{"compound": "KBeScTe3", "space_group": "Cmcm", "method": "DFT-r2SCAN", "static dielectric constant": 14.2}
{"compound": "PbNb3S6", "space_group": "P63/mcm", "method": "DFT-r2SCAN", "mean atomic volume [A^3/atom]": 22.0}